Tl2MnSiTe4 [I-42m] by r2SCAN+rVV10 → ΔEf -0.36 eV per atom
V3B4 [Immm] by r2SCAN → ΔEf -0.88 eV per atom; vs measured: formation enthalpy -0.72047 eV/atom (298 K)